According to PBE0-D3(BJ), the gas-phase reaction P(CH3)3 → P(CH3)2 + CH3 has a reaction enthalpy at 298 K of 300.8 kJ/mol and a reaction entropy at 298 K and 1 bar of 173 J/(mol K). According to r2SCAN+rVV10//PBE0-D3(BJ), the gas-phase reaction SiCl2I2 → SiCl2 + I2 (remark: not checked against measurements) has a reaction enthalpy at 298 K of 297.0 kJ/mol. According to CCSD(T)//ωB97X-D3(BJ), the formation of SiHCl<sub>2</sub>SiHI<sub>2</sub> from SiH<sub>2</sub>I<sub>2</sub> and SiCl<sub>2</sub> via gas-phase insertion has a reaction enthalpy at 298 K of -145.2 kJ/mol. According to PBE0-D3(BJ)//ωB97X-D3(BJ), the gas-phase ligand-exchange reaction MoO<sub>2</sub>Br<sub>2</sub> + SiCl<sub>4</sub> → MoO<sub>2</sub>BrCl + SiBrCl<sub>3</sub> (remark: not checked against measurements) has a reaction enthalpy at 298 K of 11.1 kJ/mol. At the r2SCAN-D4//ωB97X-D3(BJ) level, the gas-phase ligand exchange BCl3 + SiH4 → BHCl2 + SiH3Cl (remark: not checked against measurements) shows a reaction enthalpy at 298 K of -9.8 kJ/mol. According to RPBE//PBE0-D3(BJ), the gas-phase reaction AlH2(CH3CH(CH3)O) → AlH2 + CH3CH(CH3)O (remark: not checked against measurements) has a reaction enthalpy at 298 K of 425.6 kJ/mol. At the PBE0-D3(BJ)//ωB97X-D3(BJ) level, the gas-phase reaction Hf(CH3O)(MeCp)2(CH3) + SiH3OH → Hf(OSiH3)(CH3O)(MeCp)(CH3) + MeCpH (second reactant: a molecular model of a lone silanol, in its smallest model; surface modeled: silica; MeCpH: 1-methylcyclopentadiene) (remark: not checked against measurements) shows a reaction enthalpy at 298 K of -22.3 kJ/mol. At the ωB97M(2)//PBE0-D3(BJ) level, the gas-phase reaction Ti(NHMe)4 → TiH(NHMe)3 + HN=CH2 (remark: not checked against measurements) shows a reaction enthalpy at 298 K of 202.3 kJ/mol. At the r2SCAN-D4//PBE0-D3(BJ) level, the gas-phase reaction Ge(dmamp)2 + NH3 → Ge(NH2)(dmamp) + Hdmamp (dmamp: 1-dimethylamino-2-methyl-2-propoxo) (remark: not checked against measurements) shows a reaction enthalpy at 298 K of 65.2 kJ/mol. At the ωB97M-V//PBE0-D3(BJ) level, the gas-phase reaction CH3C(CH2)NCH2 → CH2CCH2 + CH2NH (remark: not checked against measurements) shows a reaction enthalpy at 298 K of 141.3 kJ/mol. According to ωB97M-V//PBE0-D3(BJ), the gas-phase reaction Sn(OiPr)4 → SnH(OiPr)3 + Me2CO (remark: not checked against measurements) has a reaction enthalpy at 298 K of 81.4 kJ/mol, a Gibbs energy of reaction at 298 K and 1 bar of 17 kJ/mol, a Gibbs energy of reaction at 500 K and 1 bar of -29 kJ/mol and a Gibbs energy of reaction at 700 K and 1 bar of -74 kJ/mol. At the PBE0-D3(BJ) level, the gas-phase reaction WCp2H2 + NH3 → WCp2H(NH2) + H2 (remark: not checked against measurements) shows a reaction enthalpy at 298 K of 69.4 kJ/mol and a reaction entropy at 298 K and 1 bar of -26 J/(mol K). According to PBE0-D3(BJ), the gas-phase reaction SeH(tBu) → SeH2 + Me2C=CH2 (remark: not checked against measurements) has a reaction enthalpy at 298 K of 84.2 kJ/mol and a reaction entropy at 298 K and 1 bar of 159 J/(mol K). At the r2SCAN+rVV10//PBE0-D3(BJ) level, the gas-phase reaction SiI3OCH3 → SiIOCH3 + I2 (remark: not checked against measurements) shows a reaction enthalpy at 298 K of 288.9 kJ/mol. According to ωB97M-V//PBE0-D3(BJ), the gas-phase reaction SiF3CH3 → CH3F + SiF2 (remark: not checked against measurements) has a reaction enthalpy at 298 K of 389.9 kJ/mol. According to r2SCAN+rVV10//PBE0-D3(BJ), the gas-phase reaction Al(N(CH3)2)2(acac) → Al(N(CH3)2)2 + acac (acac: acetylacetonate) (remark: not checked against measurements) has a reaction enthalpy at 298 K of 550.7 kJ/mol. According to ωB97M(2)//PBE0-D3(BJ), the gas-phase reaction Al(EtCp)Cl2 → AlCl2 + EtCp (remark: not checked against measurements) has a reaction enthalpy at 298 K of 340.7 kJ/mol. At the PW6B95-D3(BJ)//ωB97X-D3(BJ) level, the gas-phase ligand-exchange reaction RhCl3 + Al(C2H5)3 → Rh(C2H5)Cl2 + Al(C2H5)2Cl (remark: not checked against measurements; a ground state's spin is unsure) shows a reaction enthalpy at 298 K of -202.2 kJ/mol. At the PBE0-D3(BJ)//ωB97X-D3(BJ) level, the gas-phase oxidative addition IrCp(CO) + NH3 → IrH(NH2)Cp(CO) (remark: the same calculation in ωB97M-V missed its lab check on transition metals' reaction enthalpies; strong spin-orbit coupling is left out) shows a reaction enthalpy at 298 K of -130.2 kJ/mol. According to ωB97M(2)//PBE0-D3(BJ), the gas-phase reaction Ga(OEt)3 + NH3 → Ga(NH2)(OEt)2 + EtOH (remark: not checked against measurements) has a reaction enthalpy at 298 K of 20.2 kJ/mol. At the PBE0-D3(BJ) level, the gas-phase reaction MoOI4 → MoI4 + O (remark: not checked against measurements) shows a reaction enthalpy at 298 K of 443.7 kJ/mol and a reaction entropy at 298 K and 1 bar of 125 J/(mol K). At the r2SCAN-D4//ωB97X-D3(BJ) level, the gas-phase addition MoO2Br2 + CH3OH → MoO(CH3O)(OH)Br2 (remark: not checked against measurements) shows a reaction enthalpy at 298 K of -42.7 kJ/mol. According to CCSD(T)//PBE0-D3(BJ), the gas-phase reaction Al(C2H5)2(CH3O) → AlH(C2H5)2 + HCHO (remark: not checked against measurements) has a reaction enthalpy at 298 K of 224.1 kJ/mol. At the CCSD(T)//PBE0-D3(BJ) level, the gas-phase reaction GaMe2(OtBu) → GaMe2(OH) + Me2C=CH2 (remark: not checked against measurements) shows a reaction enthalpy at 298 K of 56.6 kJ/mol.